Ba2Fe2OSe2F2 in I4/mmm
functional: r2SCAN shifted to the HSE06 gap
refractive index at long wavelengths: 2.12
electronic permittivity: 4.49
refractive index at 589 nm: 2.19
birefringence at long wavelengths: 0.132
birefringence at 589 nm: 0.169
Abbe number: 20

hexagonal ScFrPo₂ in #194
functional: r2SCAN shifted to the HSE06 gap with spin–orbit coupling
refractive index at long wavelengths: 3.15
electronic permittivity: 9.95
refractive index at 589 nm: 2.94
birefringence at long wavelengths: 0.256
birefringence at 589 nm: 0.076
onset of direct absorption at 1 per μm: 0.89 eV